DFT results

BeScAlS4 (Pnma) by r²SCANh → enthalpy of formation -1.59 eV per atom